Calculated properties

formula  space group  case  theory  electron affinity [eV]
InAlN₂(010) surface  No. 8  8.3 Å film  PBEsol  4.32